{"formula": "Ra3SrSi2O8", "sg": "C2/c", "xc": "r2SCAN", "formation enthalpy [eV/atom]": -3.18}
{"formula": "WNi3Cu2", "sg": "P-3m1, #164", "xc": "r2SCAN", "formation enthalpy [eV/atom]": 0.15}